Computed values

At the HSE level, alpha-AgGaO2 (ε_biax = +1.5% in the (0001) plane) shows a perpendicular strain ε⊥ along the (0001) normal of -0.508 %. According to r²SCAN, Cd5Hg2Te7 [R3m] (-1.5% biaxial strain in the (0001) plane) has a perpendicular strain ε⊥ along the (0001) normal of 1.235 %. According to r²SCAN, Mg3Pd4Ga2 [P-3m1] (+2.4% biaxial strain in the (0001) plane) has a perpendicular strain ε⊥ along the (0001) normal of -1.691 %. According to GGA-PBEsol, rhombohedral Cr2Se3 (ε_biax = -2% in the (0001) plane) has a perpendicular strain ε⊥ along the (0001) normal of 1.817 %. At the HSE level, ScBiS3 [R3c] (-2% biaxial strain in the (0001) plane) shows a perpendicular strain ε⊥ along the (0001) normal of 2.053 %. According to r²SCAN, trigonal Br3Cs2I3Mo [P-3m1] (ε_biax = -1% in the (0001) plane) has a perpendicular strain ε⊥ along the (0001) normal of 0.436 %. At the r²SCAN level, hexagonal GeNi2Zr [P6_3/mmc] (ε_biax = +1.6% in the (0001) plane) shows a perpendicular strain ε⊥ along the (0001) normal of -1.133 %. According to HSE06+D3, trigonal Ga3In5SSe7 [P3m1] (ε_biax = +0.8% in the (0001) plane) has a perpendicular strain ε⊥ along the (0001) normal of -0.118 %. According to HSE, trigonal Li14Mn2O9 [P-3] (ε_biax = +3% in the (0001) plane) has a perpendicular strain ε⊥ along the (0001) normal of -2.118 %. At the rev-vdW-DF2 level, hexagonal Mo3S8V [P-6m2] (ε_biax = -1.5% in the (0001) plane) shows a perpendicular strain ε⊥ along the (0001) normal of 0.652 %. At the r²SCAN level, Ga6P2AsSb3 [P3m1] (+1% biaxial strain in the (0001) plane) shows a perpendicular strain ε⊥ along the (0001) normal of -0.431 %. At the GGA-PBEsol level, trigonal CoCu2 [P-3m1] (ε_biax = -1.5% in the (0001) plane) shows a perpendicular strain ε⊥ along the (0001) normal of 0.982 %. According to r²SCAN, rhombohedral Al7As6P [R3m] (ε_biax = +2% in the (0001) plane) has a perpendicular strain ε⊥ along the (0001) normal of -0.917 %. According to r²SCAN+D3(BJ), TaW2S4Se2 [P3m1] (+0.75% biaxial strain in the (0001) plane) has a perpendicular strain ε⊥ along the (0001) normal of -0.232 %. At the GGA-PBEsol level, hexagonal CoNi5 [P-62m] (ε_biax = -1% in the (0001) plane) shows a perpendicular strain ε⊥ along the (0001) normal of 0.677 %. According to r²SCAN+rVV10, rhombohedral F2NiPt [R-3m] (ε_biax = +3.6% in the (0001) plane) has a perpendicular strain ε⊥ along the (0001) normal of -2.208 %. At the r²SCAN+rVV10 level, trigonal Nb2SSe9Sn3 [P3m1] (ε_biax = +4.5% in the (0001) plane) shows a perpendicular strain ε⊥ along the (0001) normal of -3.344 %. At the r²SCAN+D3(BJ) level, trigonal Se2Te4Zr3 [P-3m1] (ε_biax = -0.75% in the (0001) plane) shows a perpendicular strain ε⊥ along the (0001) normal of 0.365 %. According to r²SCAN, rhombohedral Cu3Se2 [R32] (ε_biax = +1.2% in the (0001) plane) has a perpendicular strain ε⊥ along the (0001) normal of -1.520 %. According to GGA-PBEsol, rhombohedral Co2Fe2Pd3 [R3m] (ε_biax = +2.4% in the (0001) plane) has a perpendicular strain ε⊥ along the (0001) normal of -2.178 %. According to HSE06+D3, trigonal At2Ca [P-3m1] (ε_biax = +3% in the (0001) plane) has a perpendicular strain ε⊥ along the (0001) normal of -2.439 %. According to r²SCAN, hexagonal Cu6InSn [P-6m2] (ε_biax = -1.5% in the (0001) plane) has a perpendicular strain ε⊥ along the (0001) normal of 1.336 %. At the GGA-PBEsol level, rhombohedral Ba2LaO6Sb [R-3] (ε_biax = -1% in the (0001) plane) shows a perpendicular strain ε⊥ along the (0001) normal of 1.139 %. At the r²SCAN level, Sn6Ge5Si [P3m1] (-2.4% biaxial strain in the (0001) plane) shows a perpendicular strain ε⊥ along the (0001) normal of 1.169 %. According to GGA-PBEsol, trigonal Cs2F6Mn [P-3m1] (ε_biax = -2% in the (0001) plane) has a perpendicular strain ε⊥ along the (0001) normal of 2.174 %. According to r²SCAN+rVV10, rhombohedral CrP2Se6 [R3] (ε_biax = -3% in the (0001) plane) has a perpendicular strain ε⊥ along the (0001) normal of 1.639 %. At the r²SCAN+D3(BJ) level, trigonal Ga8Se5Te3 [P3m1] (ε_biax = +3% in the (0001) plane) shows a perpendicular strain ε⊥ along the (0001) normal of -1.724 %. According to r²SCAN, rhombohedral Al4CuIr2 [R-3m] (ε_biax = +0.5% in the (0001) plane) has a perpendicular strain ε⊥ along the (0001) normal of -0.346 %. According to r²SCAN, Ti3MoN4 [R-3m] (+2% biaxial strain in the (0001) plane) has a perpendicular strain ε⊥ along the (0001) normal of -1.764 %. According to HSE06+D3, trigonal Ga2Mg2S5 [P-3m1] (ε_biax = -2% in the (0001) plane) has a perpendicular strain ε⊥ along the (0001) normal of 1.067 %. According to HSE, hexagonal N8Pb3Si3 [P-6] (ε_biax = -0.8% in the (0001) plane) has a perpendicular strain ε⊥ along the (0001) normal of 0.191 %. At the r²SCAN level, trigonal GeO6TaY [P312] (ε_biax = -2% in the (0001) plane) shows a perpendicular strain ε⊥ along the (0001) normal of 2.229 %.